{"compound": "hexagonal tungsten disilicide", "system": "Mg dopant on a W site (Mg_W), 1 in every 9 substituted", "method": "r2SCAN+SOC", "substitution energy [eV]": 2.37}
{"compound": "As1 Ca1 Cl1 Zn1", "system": "Te dopant on a Cl site (Te_Cl) in a sheet, 1 in every 8 substituted", "method": "DFT-PBEsol", "substitution energy [eV]": 3.17}
{"compound": "Co1 Fe2", "space_group": "I4/mmm, tetragonal", "system": "Ni dopant on a Co site (Ni_Co), 1 in every 9 substituted", "method": "PET-OMat-S (machine-learned potential)", "substitution energy [eV]": 0.26}
{"compound": "In1 Pd2 Sb1 Zr2", "space_group": "I-42d, tetragonal", "system": "Cu dopant on a Pd site (Cu_Pd), 1 in every 8 substituted", "method": "BEEF-vdW", "remark": "doubtful: it includes the strain energy of another functional's geometry", "substitution energy [eV]": 1.46}
{"compound": "Mo1 Si8 V2 W1", "space_group": "P2/m, monoclinic", "system": "Ti dopant on a vanadium site (Ti_V) (site 2 of 2), 1 in every 4 substituted", "method": "DFT-r2SCAN", "substitution energy [eV]": 0.16}
{"compound": "Ga3Al2P3Sb2", "space_group": "Cm", "system": "As substituting for P (site 2 of 2), 1 in 9", "method": "DFT-PBEsol", "substitution energy [eV]": 0.16}
{"compound": "Mo1 N1 Ta1", "space_group": "P4/nmm, tetragonal", "system": "In dopant on a Mo site (In_Mo), 1 in every 8 substituted", "method": "DFT-r2SCAN", "substitution energy [eV]": 2.51}
{"compound": "Cr1 Pd12 Sn3", "space_group": "P4/mmm, tetragonal", "system": "Zn dopant on a Sn site (Zn_Sn) (site 1 of 2), 1 in every 6 substituted", "method": "DFT-PBEsol", "substitution energy [eV]": 0.86}
{"compound": "In1 N4 Sc1 Y2", "space_group": "C2/m, monoclinic", "system": "Sn dopant on an In site (Sn_In), 1 in every 4 substituted", "method": "r2SCAN+SOC", "substitution energy [eV]": 1.23}
{"compound": "D022 vanadium trialuminide", "space_group": "I4/mmm, tetragonal", "system": "Co dopant on a vanadium site (Co_V), 1 in every 9 substituted", "method": "AM05", "remark": "doubtful: it includes the strain energy of another functional's geometry", "substitution energy [eV]": 0.72}
{"compound": "Hf3Zr2Ge3", "space_group": "P63/mcm", "system": "In substituting for Ge, 1 in 12", "method": "r2SCAN+SOC", "remark": "doubtful: it includes the strain energy of another functional's geometry", "substitution energy [eV]": 1.57}
{"compound": "Mg1 Pb3 S4", "space_group": "C2/m, monoclinic", "system": "Sb dopant on a Mg site (Sb_Mg), 1 in every 6 substituted", "method": "DFT-PBEsol", "remark": "doubtful", "substitution energy [eV]": 2.73}